Ga₆NbTa (C2/m, monoclinic)
functional: PET-OMAD-S (machine-learned potential)
lowest optical phonon at the zone centre (negative if imaginary): 88.74 cm⁻¹

HfZrN (Pmn21), (100) surface, 4.9 Å film
functional: DFT-PBEsol
mean distance to the nearest neighbour: 2.105 Å
distance between the film's outermost nuclei: 3.115 Å
shortest distance between two atoms: 2.047 Å

SnGe (R3̄m, rhombohedral), Sb at the Sn position, substituted fraction x = 1/14
functional: DFT-PBE
density of states within about 0.4 eV of the Fermi level: 0.207 states/eV per atom

WZrS3Te, sheet
functional: DFT-r2SCAN
calculated band gap: 0.0 eV

HfZrTa2Se8, sheet
functional: PET-OMat-S (machine-learned potential)
formation energy: -1.1 eV/atom

In₄TeSeS₂ (Cm, monoclinic), atomically thin sheet, thickness of 2 layers
functional: DFT (LDA)
remark: doubtful
ionization energy: 6.0 eV

GaInS₂ (R3m, rhombohedral), neutral In antisite on the Ga site, periodic cell with 28 atoms
functional: HSE06@PBE
calculated widest gap near the Fermi level: 1.793 eV
calculated gap between filled and empty levels: 1.793 eV

lithium boronitride (Li₃BN₂) (P4₂/mnm, tetragonal), Si at the B position, substituted fraction x = 1/4
functional: DFT-r2SCAN
substitution energy: 3.0 eV

AlAu (P2₁/m, monoclinic), (010) facet, 7.0 Å slab
functional: DFT-PBE
mean distance to the nearest neighbour: 2.543 Å
distance between the film's outermost nuclei: 5.007 Å
shortest distance between two atoms: 2.519 Å

GeCrTe₃ (R3̄, rhombohedral), atomically thin sheet, thickness of 2 layers
functional: PBE+D3(BJ)
electron affinity: 4.6 eV

SnGeS₄ (P2/m, monoclinic), atomically thin sheet, 1L
functional: PBE+D3(BJ)
remark: doubtful
mean electron effective mass: 0.42 m_e

MoCrS2Se2 (P3m1), I substituting for Se (next to 3 Mo), 25% I
functional: PBE+D3(BJ)
lattice constant a: 3.188 Å
lattice constant c: 12.49 Å
mean distance from the doped site to its 3 nearest neighbours: 2.835 Å
change in volume per atom: 2.923 %